crystal & symmetry & functional & remark & result \\
\hline
Zr6AlTe2 & P31m & r2SCAN+SOC & - & electronic density of states near the Fermi level (within about 0.4 eV) 0.723 states/eV per atom \\
tetragonal NbW8 & I4/mmm & WC & doubtful: it includes the strain energy of another functional's geometry & formation energy per atom 0.0 eV atom⁻¹ \\
monoclinic Cd3Zn2TeSe4 & Cm & PET-MAD-S 1.6 (machine-learned potential) & - & polycrystalline transverse sound velocity 1.864 km s⁻¹; Debye temperature (elastic) 206.5 K \\
ZrAu2Al & Fm-3m & SevenNet-l3i5 (machine-learned potential) & - & formation energy per atom -0.5 eV atom⁻¹ \\